First-principles data

r2SCAN on r2SCAN+rVV10 geometries predicts that a C atom (in a molecule with no bond to the surface; bonded to 2 H and 2 C; one of 2 alike) of intact adsorbed BuPO3H2 on a-SiO2 functionalized with OH at 4.1 groups/nm² (adsorbed at an areal density of 0.69/nm²) (remark: one small patch, and a learned potential made the glass; the surface is metastable, as it has a lower form) has a Bader effective charge of carbon in the ground state of 0.10 e, a Bader charge of C with the core hole (hole charge included) of -1.10 e, a gain in QTAIM electron population of the adsorbate due to the core hole (exaggerates the charge transfer) of 0.06 and a spread of the C 1s initial-state shifts across like atoms (highest minus lowest) of 0.26 eV.
r2SCAN on r2SCAN+rVV10 geometries predicts that a C atom (bonded to 2 C, and to 2 Ru of the surface; one of 2 alike) of intact adsorbed 3-hexyne on Ru(0001) with a quarter monolayer of atomic oxygen adsorbed at hcp hollows in a (2×2) arrangement (adsorbed at an areal density of 0.99/nm²) has a Bader effective charge of carbon in the ground state of -0.26 e, a Bader charge of C with the core hole (hole charge included) of -1.15 e and a gain in QTAIM electron population of the adsorbate due to the core hole (exaggerates the charge transfer) of 1.00.